## amorphous InGaZnO4 (cooled at 3 K/ps), O atom (of a hydroxyl; neighbours Ga at 1.95 Å (which has 5 O), In at 2.14 Å (6 O); H at 0.982 Å; 0.98 Å from the defect) at interstitial H (charge +1; as a hydroxyl; nearest metals Ga at 2.3 Å, Ga at 2.7 Å, In at 2.8 Å, Zn at 2.9 Å and In at 3.0 Å)
r2SCAN with a full core hole results
remark: such values missed their lab check; a learned potential made the glass; includes a lasting rearrangement of the glass
shift of the onset of the O K-edge absorption (relative to the same atom without the defect): 1.74 eV
shift of the centroid of the O K-edge absorption (relative to the same atom without the defect): 1.27 eV